Si<sub>2</sub>CN<sub>4</sub>(100) covered by gold(111) by r2SCAN+rVV10 with HSE06 band edges (remark: this method failed a lab check: a barrier's change between two metals on one substrate) => electron barrier 3.91 eV, hole barrier 1.86 eV
silicon(111) with a trigonal lanthanum oxide (0001) overlayer by r2SCAN+rVV10 => shortest distance across 1.69 Å
nickel(111)/calcium zirconate (001) interface by r2SCAN+rVV10 => spacing 1.72 Å
Al<sub>0.4375</sub>Ga<sub>0.5625</sub>N–Al<sub>0.625</sub>Ga<sub>0.375</sub>N heterointerface on AlN(0001) by HSE06 + SOC (remark: this method failed a lab check: barrier for holes) => hole barrier from the first layer into the second 0.154 eV
potassium tantalate (110)/potassium niobate (010) heterojunction by r2SCAN+rVV10 with HSE06 band edges => valence offset (film less substrate) 0.0601 eV, conduction offset (film less substrate) 0.199 eV
interface between ruthenium and gallium phosphide (001) by r2SCAN => interface energy 1.17 J/m²
In<sub>0.25</sub>Ga<sub>0.75</sub>As–In<sub>0.625</sub>Al<sub>0.375</sub>P heterointerface on In<sub>0.25</sub>Ga<sub>0.75</sub>As(001) by HSE06 + SOC => hole barrier from the first layer into the second 0.638 eV, computed first layer's gap 0.883 eV
strontium bismuth tantalate (100) with a strontium titanate (100) overlayer by r2SCAN+rVV10 => shortest distance across 1.94 Å, interface dipole -1.34 eV
P4/nmm LaOF(001) on P4mm BaTiO3(100) by r2SCAN+rVV10 => work of separation 2.04 J/m², shortest distance across 1.92 Å, interface dipole 1.07 eV
cubic carbon(100) with an yttrium dodecaboride (110) overlayer, lattice match 3 by r2SCAN+rVV10 => shortest distance across 1.59 Å, interface dipole -0.663 eV
dysprosium nickel silicide (DyNi2Si) (#62) by r2SCAN => volume 15 Å³ per atom
VW4B3 (I4/mcm) by r2SCAN => bulk modulus 341 GPa
Fm-3m Co2FeAl(111) on Fm-3m MgO(100), fit 2 by r2SCAN+rVV10 with HSE06 band edges (remark: this method failed a lab check: a barrier's change between two metals on one substrate) => electron barrier 3.00 eV, hole barrier 3.70 eV
tantalum borate (100) with an indium nitride (11-20) overlayer by r2SCAN+rVV10 => work of separation 1.12 J/m², shortest distance across 2.09 Å, interface dipole -0.879 eV
Mg<sub>2</sub>Zn<sub>2</sub>InNS<sub>4</sub> (P3m1) by r2SCAN => magnetic moment 0.0 μB per atom
MgO<sub>2</sub>H<sub>2</sub>(0001) with a dimolybdenum carbide (010) overlayer by r2SCAN+rVV10 (remark: this method failed a lab check: work of separation) => work of separation 0.739 J/m²
Ni(111) on HfSiO4(100) (zircon structure) by r2SCAN+rVV10 => spacing 1.86 Å
Pm-3m ThRh3(100) on Fm-3m CaS(100) by r2SCAN+rVV10 (remark: this method failed a lab check: work of separation) => work of separation 1.99 J/m²
In<sub>3</sub>GaN<sub>4</sub> (Pmn2<sub>1</sub>) by derived from HSE06 and from an estimate of the branch point (r2SCAN) => shifted height of the branch point above the conduction-band bottom 0.64 eV
R-3m CdCl2(0001) on P-3m1 Pr2O3(0001), fit 2 by r2SCAN+rVV10 with HSE06 band edges (remark: 4f levels left out) => valence offset (film less substrate) -2.18 eV, conduction offset (film less substrate) -2.52 eV
CaCdHf<sub>2</sub>O<sub>6</sub> (Pmc2<sub>1</sub>) by HSE06 => computed least direct gap 4.88 eV, computed band gap with spin-orbit coupling 4.83 eV
Fm-3m CaF2(110) on Amm2 BaTiO3(010) by r2SCAN+rVV10 with HSE06 band edges => valence offset (film less substrate) -2.81 eV, conduction offset (film less substrate) 3.17 eV
indium(101)/polar orthorhombic hafnia-structured zirconia(100) interface by r2SCAN+rVV10 (remark: this method failed a lab check: a work of adhesion's change between two substrates) => work of separation 0.510 J/m², work of adhesion (at most twice the metal's surface energy) 0.514 J/m², contact angle 90.3 degrees
zinc silicon nitride (010) with an indium(001) overlayer by r2SCAN+rVV10 (remark: this method failed a lab check: work of separation) => work of separation 1.05 J/m²
Ca<sub>2</sub>MgP<sub>2</sub> (Cmc2<sub>1</sub>) by r2SCAN => formation energy -1.2 eV per atom
Fm-3m Al(111) on P63/mmc Cd(0001) by r2SCAN+rVV10 => work of separation 1.09 J/m², shortest distance across 2.87 Å, contact potential 0.391 eV
Si<sub>3</sub>Ge(112) [diamond structure (110)] with a hexagonal gallium nitride (11-20) overlayer by r2SCAN+rVV10 => work of separation 2.41 J/m², shortest distance across 1.78 Å, interface dipole -0.494 eV
V<sub>2</sub>B<sub>3</sub>(111) with a bcc tungsten(110) overlayer, lattice match 2 by r2SCAN+rVV10 => work of separation 4.82 J/m², shortest distance across 2.14 Å, contact potential 0.254 eV
calcium magnesium nitride (0001) with a magnesium antimonide (0001) overlayer by r2SCAN+rVV10 => work of separation 1.05 J/m², shortest distance across 2.13 Å, interface dipole 0.953 eV
Hf3Ti5C4 (R3m) by r2SCAN => magnetic moment 0.0 μB per atom
YB<sub>2</sub>C<sub>4</sub> (Cmcm) by PBEsol => magnetic moment 0.0 μB per atom
hexagonal gallium nitride (10-10) with a PtCoO<sub>2</sub>(11-20) overlayer, lattice match 3 by r2SCAN+rVV10 (remark: this method failed a lab check: work of separation) => work of separation 1.82 J/m²